Calculated properties

Within r2SCAN+rVV10, triclinic Si3O11P2 (space group P-1, triclinic) is found to have a cell volume per atom of 13.4 Å³ per atom. Within r2SCAN+rVV10, the (132) facet of orthorhombic InCuBaS3 (space group Cmcm, orthorhombic) (remark: perhaps lowered by a distortion) is found to have a γ_surf of 0.64 J m-2. rhombohedral Bi2S3 (space group R-3m, rhombohedral) was studied in HSE06, where its computed VBM–CBM gap equals 1.14 eV. Measurements on Bi2S3 (orthorhombic, Pnma) find a band gap of 1.3 eV. Within GGA-PBEsol, the (110) facet of tetragonal SnIn4Hf2 (space group P4/mbm, tetragonal) is found to have a γ_surf of 1.18 J m-2.